Computed values

crystal & space group & method & G-modulus [GPa] & E [GPa] \\
\hline
stannite Ag$_2$CdGeSe$_4$ & - & r2SCAN+rVV10 & 12 & 34 \\
Ca$_3$Pt$_7$B$_2$ & R$\bar{3}$m, No. 166 & r2SCAN meta-GGA & 69 & 180 \\